DFT results

r2SCAN+rVV10 predicts that the reaction Al-N + HCl → Al-Cl + H-N of one molecule with one Al-N bond in Al3O3N glass (at one 1.84 Å bond picked as typical, with the attacked Al bonded to 1 O and 3 N, and the leaving N to 4 Al at angles of 102°, 107° and 118° to the bond, in the product) (remark: a learned potential made the glass; other bonds change too; the molecule falls apart with no barrier; the attacked bond doesn't fully break) has a net Bader charge of the aluminum atom under attack of 2.43 e, a Bader charge of the leaving nitrogen of -2.02 e, a Bader charge q of the Cl from the incoming molecule of -0.87 e and a partial charge (Bader) on the transferred H of 0.41 e.
r2SCAN+rVV10 predicts that the reaction Al-O + HCl → Al-Cl + H-O of one molecule with one Al-O bond in LaAlO3 glass (at one 1.73 Å bond picked as typical, with the attacked Al bonded to 4 O, and the leaving O to 2 Al and 2 La at angles of 84°, 118° and 131° to the bond, before the molecule comes) (remark: a learned potential made the glass) has a net Bader charge of the aluminum atom under attack of 2.46 e and a Bader charge of the leaving oxygen of -1.62 e.
r2SCAN+rVV10 gives the reaction Al-O + HCl → Al-Cl + H-O of one molecule with one Al-O bond in Al2SiO5 glass (at one 1.81 Å bond picked as typical, with the attacked Al bonded to 4 O, and the leaving O to 1 Si and 2 Al at angles of 112° and 122° to the bond, at the transition state) (remark: a learned potential made the glass; other bonds change too) a net Bader charge of the aluminum atom under attack of 2.50 e, a Bader charge of the leaving oxygen of -1.58 e, a Bader charge q of the Cl from the incoming molecule of -0.54 e and a partial charge (Bader) on the transferred H of 0.44 e.